DFT results

When a neutral molybdenum vacancy defect (next to 2 Co, 10 Mo and 2 Ti) in TiMo₆Co (space group No. 12) (24-site supercell) is calculated with DFT (r2SCAN), the density of states within about 0.4 eV of the Fermi level is 0.804 states/eV per atom, the spin polarisation near the Fermi level is 7.04 %, the net spin moment of the cell is 6.058 μB and the largest spin moment on one atom is 1.845 μB.
We ran DFT (PBEsol) on lithium substituting for aluminum (8-fold site) in Pd₅Al₃ (space group No. 55) (1 of 12 replaced) and found that its density of states within about 0.4 eV of the Fermi level is 0.284 states/eV per atom.
When Nb2MoS5Se (space group Cm) is calculated with rVV10, the density of states within about 0.4 eV of the Fermi level is 0.659 states/eV per atom, the shear modulus (Hill average) is 28.93 GPa, the Young's modulus (Hill average) is 73.27 GPa, the highest zone-centre vibration of the computed cell is 366.6 cm⁻¹ and the Poisson's ratio (Hill average) is 0.266.
We ran DFT (r2SCAN) on Ag2Ga2SSe3 (space group P1) and found that its density of states within about 0.4 eV of the Fermi level is 0.135 states/eV per atom.
We ran DFT (PBEsol) on phosphorus substituting for tellurium in Nb₅Te₄ (space group No. 87) (1 of 12 replaced) and found that its density of states within about 0.4 eV of the Fermi level is 0.599 states/eV per atom.
We ran DFT (PBEsol) on Sr₃CaAg₄ (space group No. 123) and found that its density of states within about 0.4 eV of the Fermi level is 0.685 states/eV per atom.
When tin substituting for zinc in PtCu₆Zn (space group No. 123) (1 of 4 replaced) is calculated with hybrid DFT (HSE06), the density of states within about 0.4 eV of the Fermi level is 0.225 states/eV per atom.
When Si₂C (space group No. 8) is calculated with DFT (PBEsol), the density of states within about 0.4 eV of the Fermi level is 0.179 states/eV per atom.
When Ta₂Nb₃C₂N₃ (space group No. 156) is calculated with r²SCAN+SOC, the density of states within about 0.4 eV of the Fermi level is 0.432 states/eV per atom.
We ran DFT (LDA) on HfTiNiSi3 (space group Pm) and found that its density of states within about 0.4 eV of the Fermi level is 0.676 states/eV per atom.
We ran r²SCAN+rVV10 on Zr₃TiTe₈ (space group No. 12) and found that its density of states within about 0.4 eV of the Fermi level is 0.313 states/eV per atom.
We ran hybrid DFT (HSE06) on TaFeAs (space group No. 189) (remark: doubtful: the cell isn't fully relaxed) and found that its density of states within about 0.4 eV of the Fermi level is 0.447 states/eV per atom, its spin polarisation near the Fermi level is -11.65 % and its largest spin moment on one atom is 2.880 μB.